Computed values

bare Ru(0001), recoil ejection of Ru from the surface, kick along the outward normal to the Ru atom, which has 9 Ru-Ru bonds to the surface and is outermost, 0.76 nm² cell at 0 K, one trajectory after a recoil of 8.643 eV | r²SCAN molecular dynamics | normal kinetic energy of the Ru atom at 137.6 fs: 1.07 eV | normal kinetic energy of the Ru atom at 173.6 fs: 0.77 eV | normal kinetic energy of the Ru atom at 215.6 fs: 0.62 eV